DFT results

GGA-PBEsol predicts that randomly placed interstitial N atoms in Ti (P63/mmc) (6.2 per 100 lattice sites) has a density of states at the Fermi level of 0.81 states/(eV atom).
RPBE on rescaled r²SCAN geometries gives a free-standing 2.99 nm thick (111) film of Al (Fm-3m) (13 atomic layers) a density of states at the Fermi level of 0.379 states/(eV atom).
GGA-PBEsol gives randomly placed Ir vacancies in IrSi (Pnma) (12.0 per 100 lattice sites, or 24% of the Ir sites) (remark: a cell changed shape, which a film might not allow) a density of states at the Fermi level of 0.27 states/(eV atom).
RPBE on rescaled r²SCAN geometries gives a free-standing 1.08 nm thick (111) film of RhSi (P213) (16 atomic layers, unlike faces with the top one Rh-terminated and cut 0.81 Å above the next Si layer) a density of states at the Fermi level of 0.551 states/(eV atom).
PBEsol + non-self-consistent spin-orbit coupling gives a free-standing 0.63 nm diameter [100] nanowire of Pt (Fm-3m) (8 atoms per repeat) a density of states at the Fermi level of 2.29 states/(eV atom).
GGA-PBEsol predicts that antisite disorder in AlNi (Pm-3m) (long-range order parameter 0.51, where 1 is ordered and 0 random) (remark: a cell changed shape, which a film might not allow) has a density of states at the Fermi level of 0.44 states/(eV atom) and an energy above the perfect crystal of 0.226 eV/atom.
r²SCAN predicts that a free-standing 0.64 nm thick (001) film of TiAl3 (I4/mmm) (D022 structure, 3 atomic layers, both faces Al-terminated) has a density of states at the Fermi level of 0.550 states/(eV atom).
r²SCAN on PBEsol geometries predicts that randomly placed Nb vacancies in NbAl3 (I4/mmm) (D022 structure, 12.0 per 100 lattice sites, or 48% of the Nb sites) (remark: a cell changed shape, which a film might not allow) has a density of states at the Fermi level of 0.34 states/(eV atom).
RPBE on rescaled r²SCAN geometries predicts that a free-standing 0.8 nm diameter [110] nanowire of AlIr (Pm-3m) (16 atoms per repeat, as Al8Ir8) has a density of states at the Fermi level of 0.320 states/(eV atom).
RPBE on rescaled r²SCAN geometries predicts that a free-standing 0.63 nm diameter [110] nanowire of Cu (Fm-3m) (7 atoms per repeat) has a density of states at the Fermi level of 0.477 states/(eV atom).
r²SCAN predicts that a free-standing 0.63 nm thick (110) film of AlRh (Pm-3m) (3 atomic layers, with 8 F atoms/nm² adsorbed in an ordered layer on the top face) has a density of states at the Fermi level (per atom of the conductor) of 0.292 states/(eV atom).
RPBE on rescaled r²SCAN geometries gives a free-standing 0.68 nm thick (112) film of NbAs (I41md) (6 atomic layers, unlike faces with the top one Nb-terminated) (remark: functionals differ widely on its moments) a density of states at the Fermi level of 0.432 states/(eV atom).
RPBE on rescaled r²SCAN geometries gives a free-standing 0.66 nm thick (112) film of NbP (I41md) (6 atomic layers, unlike faces with the top one Nb-terminated) (remark: functionals differ widely on its moments) a density of states at the Fermi level of 0.894 states/(eV atom).
LDA on PBEsol geometries gives antisite disorder in VAl3 (I4/mmm) (D022 structure, long-range order parameter 0.00, where 1 is ordered and 0 random) (remark: run without spin, though such a defect may be magnetic; a cell changed shape, which a film might not allow) a density of states at the Fermi level of 0.62 states/(eV atom) and an energy above the perfect crystal of 0.197 eV/atom.
r²SCAN on PBEsol geometries gives randomly placed Mo vacancies in AlMo3 (Pm-3n) (6.2 per 100 lattice sites, or 8% of the Mo sites) a density of states at the Fermi level of 0.51 states/(eV atom).
r²SCAN on PBEsol geometries predicts that randomly placed Al vacancies in AlHf (Cmcm) (6.2 per 100 lattice sites, or 12% of the Al sites) has a density of states at the Fermi level of 0.63 states/(eV atom).